First-principles data

- GeSn2S3Se3 [Cm]: PBE0@PBE calculated minimum vertical band gap 1.982 eV